Simulation summary

An indium dopant on a gallium site adjacent to interstitial nitrogen in alpha-GaN (M_tot = 1 μ_B at q = +2, M_tot = 2 μ_B at q = +1) was studied in HISS (remark: the pair isn't bound at some charges; such barriers missed their lab check, and real ones can be far lower), where its Marcus capture barrier (electron capture at charge +2) equals 1.23 eV, its classical capture barrier from the configuration-coordinate curves (hole capture at charge +1) equals 0.04 eV and its Marcus capture barrier (hole capture at charge +1) equals 0.05 eV.
A palladium dopant on a zirconium site in baddeleyite (ZrO2) (net spin moment: 1 μB for charge -1, 0 μB for charge -2, metastable defect configuration for charge -1) was studied in DD-r2SCAN (remark: the carrier changes its orbital on the way; the host also self-traps holes; such barriers missed their lab check, and real ones can be far lower), where its Marcus capture barrier (hole capture at charge -2) equals 0.22 eV.
The gallium vacancy adjacent to hydrogen at an interstitial site in monoclinic Ga2O3 (4-fold O-coordinated Ga site, mean distance 1.84 Å, total magnetic moment 1 μB for q = +1 and 2 μB for q = 0, metastable configuration for q = +1) was studied in DD-r2SCAN (remark: may be a broken-symmetry spin state; one charge is never the lowest (negative U); the spin is unsure; the carrier's state changes on the way, so the curve is extrapolated; such barriers missed their lab check, and real ones can be far lower), where its Marcus capture barrier (electron capture at charge +1) equals 1.03 eV.
Within HISS, a germanium dopant on an yttrium site in bixbyite Y2O3 (Y site, CN = 6 (O), d_avg = 2.28 Å, M = 0 μB (q = +1), 1 μB (q = 0)) (remark: one charge is never the lowest (negative U); other motions may carry the capture; the carrier changes its orbital on the way; one vibration describes it poorly; the host also self-traps holes; from an extrapolated curve; such barriers missed their lab check, and real ones can be far lower) is found to have a Marcus capture barrier (hole capture at charge 0) of 0.69 eV.